Computed values

| compound | case | functional | remark | isotropic part of the ¹¹⁵In hyperfine interaction [MHz] | axial hyperfine parameter b for indium-115 (with A∥ = a + 2b) [MHz] |
|---|---|---|---|---|---|
| bixbyite indium oxide | substitutional chromium on the indium site, charge +2, spin 1/2, on the In site with 6 O at a mean 2.19 Å, about C2 symmetry, nucleus: In with 6 O at 2.10 to 2.47 Å, 3.46 Å from the atom with the most spin, mean of 2 alike | PBEsol on HSE06 geometries | the isotropic part lacks core polarization | 26.6 | 0.74 |